Calculated properties

With r2SCAN meta-GGA, we obtain for AlCuSeS (I212121) (at 600 K) a frequency ω at which the normalized cumulative κL of 100 nm grains reaches 50% of 44 cm^-1 and a frequency ω at which the normalized cumulative κL of 100 nm grains reaches 90% of 117 cm^-1.
With r2SCAN meta-GGA, we obtain for Mg4NF5 (C2/m) (at 300 K) a frequency ω at which the normalized cumulative κL of 100 nm grains reaches 50% of 131 cm^-1 and a frequency ω at which the normalized cumulative κL of 100 nm grains reaches 90% of 447 cm^-1.
With r2SCAN+rVV10, we obtain for SnRbSe2S (P-1) (at 300 K) a frequency ω at which the normalized cumulative κL of 100 nm grains reaches 50% of 30 cm^-1 and a frequency ω at which the normalized cumulative κL of 100 nm grains reaches 90% of 148 cm^-1.
With r2SCAN+rVV10, we obtain for AlCuP2S6 (R3) (at 300 K) a frequency ω at which the normalized cumulative κL of 100 nm grains reaches 50% of 61 cm^-1 and a frequency ω at which the normalized cumulative κL of 100 nm grains reaches 90% of 109 cm^-1.
Calculations on β-potassium tetrafluoroargentate(II) (at 300 K) with r2SCAN meta-GGA yield a frequency ω at which the normalized cumulative κL of 100 nm grains reaches 50% of 49 cm^-1 and a frequency ω at which the normalized cumulative κL of 100 nm grains reaches 90% of 158 cm^-1.
Calculations on chromium(III) selenide (Cr2Se3) (P-31c) (at 600 K) with r2SCAN meta-GGA yield a frequency ω at which the normalized cumulative κL of 100 nm grains reaches 50% of 63 cm^-1 and a frequency ω at which the normalized cumulative κL of 100 nm grains reaches 90% of 118 cm^-1.
With r2SCAN+U, we obtain for manganese carbonate (MnCO3) (P2/c) (at 600 K) a frequency ω at which the normalized cumulative κL of 100 nm grains reaches 50% of 83 cm^-1 and a frequency ω at which the normalized cumulative κL of 100 nm grains reaches 90% of 268 cm^-1.
Calculations on Ca2SrTe3 (Immm) (at 300 K) with r2SCAN+rVV10 yield a frequency ω at which the normalized cumulative κL of 100 nm grains reaches 50% of 63 cm^-1 and a frequency ω at which the normalized cumulative κL of 100 nm grains reaches 90% of 103 cm^-1.
With r2SCAN+rVV10, we obtain for tin sesquiselenide (Sn2Se3) (Cc) (at 300 K) a frequency ω at which the normalized cumulative κL of 100 nm grains reaches 50% of 27 cm^-1 and a frequency ω at which the normalized cumulative κL of 100 nm grains reaches 90% of 83 cm^-1.
With r2SCAN meta-GGA, we obtain for β-RuP4 (P-1) (at 300 K) a frequency ω at which the normalized cumulative κL of 100 nm grains reaches 50% of 126 cm^-1 and a frequency ω at which the normalized cumulative κL of 100 nm grains reaches 90% of 233 cm^-1.
With r2SCAN meta-GGA, we obtain for IrY6O12 (R-3) (at 300 K) a frequency ω at which the normalized cumulative κL of 100 nm grains reaches 50% of 77 cm^-1 and a frequency ω at which the normalized cumulative κL of 100 nm grains reaches 90% of 209 cm^-1.
With r2SCAN+rVV10, we obtain for UGdH2I4 (P-6m2) (at 300 K) a frequency ω at which the normalized cumulative κL of 100 nm grains reaches 50% of 52 cm^-1 and a frequency ω at which the normalized cumulative κL of 100 nm grains reaches 90% of 92 cm^-1.